- clean Ru(0001) surface, reaction Hf(NMe2)4 → C8H23HfN4* + H* (by C-H scission; Hf(NMe2)4 = tetrakis(dimethylamido)hafnium) at a full inhibitor layer of ethanol (bound by EtOH → C2H5O* + ½ H2; 5.7 per nm²), slab cell with a surface area of 1.57 nm²: r²SCAN+rVV10 (remark: the inhibitors move aside, over an unknown barrier) reacting C-H distance at the transition state 1.66 Å, reacting H-Ru distance at the transition state 1.77 Å, reacting C-Ru distance at the transition state 2.44 Å
- bare W(110), reaction Hf(OiPr)4 → C12H27HfO4* + H* (by C-H scission; Hf(OiPr)4 = tetraisopropoxohafnium) at a full inhibitor layer of acetic acid (bound by AcOH → C2H3O2* + ½ H2; 7.4 per nm²), less one molecule per cell,, 1.48 nm² cell: r²SCAN+rVV10 reacting C-H distance at the transition state 1.72 Å, reacting H-W distance at the transition state 1.81 Å, reacting C-W distance at the transition state 2.42 Å